Compound  Symmetry  Case  Functional  Remark  Average electron effective mass [mₑ]
KLaTi₂O₆  Pmm2  -  DFT-PBEsol  doubtful  0.61
ordered AlTe₀.₂₅Se₀.₅S₀.₂₅  P3m1  -  PBE+D3(BJ)  -  0.68
alpha-sodium disulfide  -  ε_biax = -2% in the (0001) plane  DFT-PBE  -  0.39
NbS2Cl2  C2/m  -  PBE+D3(BJ)  doubtful  2.28